DFT results

r2SCAN+SOC predicts that the (0001) surface plane of Ag6Au8Pt (R-3, rhombohedral) (11.6 Å thick) (remark: doubtful: it includes the strain energy of another functional's geometry) has a surface energy of 1.0 J/m².
PET-MAD-S 1.6 (machine-learned potential) predicts that Hf7ZrC3N5 (P3m1) has a K0 of 225 GPa.
HSE06+D3(BJ) gives Ga5In3Se5S3 (P3m1, trigonal) a computed widest DOS gap near the Fermi level EF of 1.670 eV and a computed HOMO-LUMO gap of 1.670 eV.
MACE-MPA-0 (machine-learned potential) gives Al6Pt9Pd (Pm, monoclinic) (two widely spaced dopants) an E(pair) − E(isolated defects) of -0.009 eV.
r2SCAN gives a neutral Zr self-interstitial (Zr_{i}) in SnZrHfN (P-6m2, hexagonal) (simulation box of 32 atoms) a maximum change in position of a host atom of 1.977 Å.
MACE-MPA-0 (machine-learned potential) gives Sn4Ag (Ccce, orthorhombic) a ΔEf of 0.0 eV per atom.
HSE06 predicts that the (100) surface plane of AlZn2Pt5 (Pbam, orthorhombic) (13.5 Å thick) has a computed energy band gap of 0.0 eV.
B3PW91 gives Ru on the Sn site (Ru_{Sn}) in SnSb2Te4 (R-3m, rhombohedral) (site fraction 1/4) a computed widest DOS gap near the Fermi level EF of 0.871 eV and a computed HOMO-LUMO gap of 0.871 eV.
HISS+SOC predicts that the (010) surface plane of MgTe2 (magnesium ditelluride) (Pnnm, orthorhombic) (10.6 Å thick) has an ionization potential of 5.4 eV.
PBEsol gives SnAl2Te (I-42d, tetragonal) (remark: doubtful) an effective mass of electrons of 0.17 m_e.
rev-vdW-DF2 gives Sc substituting for Ca (site 1 of 2) in Ca2CrN3 (P-1) (1 in 12) (remark: doubtful) a computed widest DOS gap near the Fermi level EF of 0.689 eV.
r2SCAN predicts that the (010) surface of InAlBSb3 (Cm) (4.2 Å film) has an electron affinity χ of 3.7 eV.